face-centered cubic Rh by GGA-PBEsol => lattice constant a 3.780 Å, density 12.66 g/cm³, mean distance to the nearest neighbour 2.673 Å, mean distance from Rh to its 12 nearest neighbours 2.673 Å [expt.: a = 3.804 Å (cF4), density = 12.44 g/cm³ (fcc, 293 K)]
NbMoS$_{4}$ (niobium molybdenum sulfide) [P$\bar{6}$m2, #187] by PBE+D3(BJ) => lattice constant a 3.224 Å, lattice constant c 11.95 Å, density 4.897 g/cm³, mean distance to the nearest neighbour 2.432 Å, mean distance from S to its 3 nearest neighbours 2.432 Å
ScInO$_{3}$ (scandium indium oxide) [P6$_{3}$/mmc, #194] by GGA-PBEsol => lattice constant a 3.431 Å, lattice constant c 12.54 Å, density 5.399 g/cm³, mean distance to the nearest neighbour 2.082 Å, mean distance from Sc to its 5 nearest neighbours 2.032 Å
WSSe, atomically thin sheet, parallel bilayer, Se-on-S stacking by PBE+D3(BJ) => lattice constant a 3.217 Å, mean distance to the nearest neighbour 2.454 Å, height between the outermost atoms 10.10 Å, spacing of the two layers' centres 6.837 Å